DFT results

Compound, Symmetry, System, Functional, Result
tungsten, "Im3̄m, no. 229", "foreign Ru atom on the (110) crystal face, unreconstructed, with the step along [1-11], on the vicinal (5 4 -1) surface with terraces 11.6 Å wide, one Ru per 8.2 Å of step, with Ru attached to the step as an adatom", RPBE on rescaled PBEsol geometries, "Ru site moment, m(Ru) 0.0 μB"
zirconium diboride, "P6/mmm, no. 191", "one excess Ru atom, having taken the site of one B, which it pushed off", DFT-r2SCAN, "Ru site moment, m(Ru) 0 μB; defect relaxation volume 28.3 Å³; nearest Ru–B separation 2.03 Å; nearest Ru–Zr separation 2.63 Å"